First-principles data

Formula & Symmetry & Case & Functional & Result \\
\hline
BiZrO4 & P-1 & 300 K & r²SCAN & frequency at which the normalised accumulated lattice thermal conductivity for 100 nm crystallites reaches 50% 55 cm^-1; frequency at which the normalised accumulated lattice thermal conductivity for 100 nm crystallites reaches 90% 279 cm^-1 \\
Sr2LaIrO6 & R-3 & 300 K & r²SCAN & phonon thermal conductivity in the a direction inside one 100 nm grain 1.8 W/(m·K); lattice contribution to the thermal conductivity along b within one grain of size 100 nm 1.8 W/(m·K); κ_L along c in a single 100 nm grain 1.4 W/(m·K) \\
BiAl2S4 & P4/nnc & 600 K & r²SCAN & size of cubic forces relative to harmonic forces in per cent for classical thermal motion 24; 4ph percentage of the scattering rate of heat-carrying modes 14; coherences' conductivity κ_C as a percentage of total lattice thermal conductivity 11 \\
Sr2CaF6 & Immm & - & r²SCAN & highest polar LO phonon frequency 421 cm^-1 \\